{"compound": "BiAsSe", "space_group": "C2/m", "system": "under 2 GPa pressure", "method": "BEEF-vdW", "remark": "without LO-TO splitting", "maximum zone-center phonon frequency (no LO-TO splitting) [cm^-1]": 212}
{"compound": "GeCl4", "space_group": "I-42m", "method": "DFT (LDA)", "remark": "without LO-TO splitting", "maximum zone-center phonon frequency (no LO-TO splitting) [cm^-1]": 431}
{"compound": "Sc3MoRu2", "space_group": "P4/mmm", "method": "PET-OMAD-S (machine-learned potential)", "remark": "without LO-TO splitting", "maximum zone-center phonon frequency (no LO-TO splitting) [cm^-1]": 288}
{"compound": "Y2PdGe", "space_group": "Amm2", "method": "MACE-MPA-0 (machine-learned potential)", "remark": "without LO-TO splitting", "maximum zone-center phonon frequency (no LO-TO splitting) [cm^-1]": 173}
{"compound": "MgNb2Ir3", "space_group": "P4/mmm", "method": "DFT-PBEsol", "remark": "without LO-TO splitting", "maximum zone-center phonon frequency (no LO-TO splitting) [cm^-1]": 316}
{"compound": "La2GaCoO6", "space_group": "R-3", "method": "DFT-HSE06", "remark": "without LO-TO splitting", "maximum zone-center phonon frequency (no LO-TO splitting) [cm^-1]": 745}
{"compound": "PbMg4Se5", "space_group": "Imm2", "method": "DFT-r2SCAN", "remark": "without LO-TO splitting", "maximum zone-center phonon frequency (no LO-TO splitting) [cm^-1]": 308}
{"compound": "Ge2N2O", "space_group": "Cmc21", "system": "+3% uniaxial strain along [010]", "method": "DFT-PBEsol", "remark": "without LO-TO splitting", "maximum zone-center phonon frequency (no LO-TO splitting) [cm^-1]": 881}
{"compound": "1T-TiS2", "space_group": "P-3m1", "system": "+3.6% shear strain between [1-100] and [11-20]", "method": "HSE06+D3(BJ)", "remark": "without LO-TO splitting", "maximum zone-center phonon frequency (no LO-TO splitting) [cm^-1]": 415}
{"compound": "Pb5SnTe6", "space_group": "C2/m", "system": "ε_biax = +2.25% in the (100) plane", "method": "DFT-PBEsol", "remark": "without LO-TO splitting", "maximum zone-center phonon frequency (no LO-TO splitting) [cm^-1]": 104}
{"compound": "TaPt2", "space_group": "Immm", "method": "DFT-HSE06", "remark": "without LO-TO splitting", "maximum zone-center phonon frequency (no LO-TO splitting) [cm^-1]": 175}
{"compound": "Ta3AlC2 MAX phase", "system": "+1.5% [1-100] uniaxial strain", "method": "PET-OMAD-S (machine-learned potential)", "remark": "without LO-TO splitting", "maximum zone-center phonon frequency (no LO-TO splitting) [cm^-1]": 654}
{"compound": "AgF3", "space_group": "P6322", "system": "constrained to the CuF3 lattice", "method": "WC", "remark": "without LO-TO splitting", "maximum zone-center phonon frequency (no LO-TO splitting) [cm^-1]": 604}
{"compound": "YSi2NbO8", "space_group": "I-4m2", "method": "PET-OMAD-S (machine-learned potential)", "remark": "without LO-TO splitting", "maximum zone-center phonon frequency (no LO-TO splitting) [cm^-1]": 1039}
{"compound": "LaAu4ZnIn", "space_group": "I-4m2", "method": "SevenNet-l3i5 (machine-learned potential)", "remark": "without LO-TO splitting", "maximum zone-center phonon frequency (no LO-TO splitting) [cm^-1]": 199}
{"compound": "AuTaO3", "space_group": "R-3c", "system": "constrained to the AgTaO3 lattice", "method": "SevenNet-l3i5+D3(BJ) (machine-learned potential)", "remark": "without LO-TO splitting", "maximum zone-center phonon frequency (no LO-TO splitting) [cm^-1]": 843}